crystal; space group; method; result
intermetallic Sr2Rh; #62; r2SCAN; "intensity reflection coefficient at 450 nm 50 %; intensity reflection coefficient at 550 nm 46 %; intensity reflection coefficient at 633 nm 47 %; intensity reflection coefficient at 650 nm 48 %"
Zn2Sn3O8; C2/m; r2SCAN shifted to the HSE06 gap; "RI (589 nm, ⊥ bc plane) 1.92; c-axis refractive index at 589 nm 1.96; refractive index at 589 nm for light polarized along b 1.97"
lanthanum zirconium sulfide La2ZrS5; #62; r2SCAN+SOC; "SOC-induced valence-band spin splitting 0.00 meV; k-linear spin-splitting coefficient of the valence band 0.00 eV Å; CB spin splitting 0.00 meV; conduction-band spin-splitting constant α 0.00 eV Å"
KPtH2Cl8; #2; HSE06; computed band gap 1.6 eV
scandium platinum silicide ScPt2Si3; #12; r2SCAN; "L* 75; color coordinate a* 1; b* coordinate in CIELAB colour space 0.00; CIELAB chroma C* 1"
Rb3EuSi2O7; #194; r2SCAN; "effective mass of holes in the a–b plane 12 m0; hole mass parallel to the c-axis 9.6 m0"
CsAlCl4; Pnma; r2SCAN+rVV10; "electron density-of-states effective mass 0.43 m0; CB effective density of states at room temperature 7.1e+18 cm^-3; energy distance from the lowest conduction band to the next 0.79 eV; effective hole mass 5.2 m0; mh* (DOS) 8.4 m0; effective density of states for holes at room temperature 6.2e+20 cm^-3"
intermetallic Ca2LaAg; #99; r2SCAN; "Vzz(La) 2.67 ×10²¹ V/m²; lanthanum electric field gradient (EFG) asymmetry parameter 0.62; La NQCC (absolute value) 13.3 MHz; La NQR frequency ν_NQR (highest line) 2.74 MHz; Vzz(Ag) -1.13 ×10²¹ V/m²; silver electric field gradient (EFG) asymmetry parameter 0.76"